First-principles data

Experiment gives Ge (diamond, Fd-3m) a work function of 5 eV. revPBE gives the Ge (0001) surface [No. 194] (17.4 Å thick) a work function of 4.06 eV.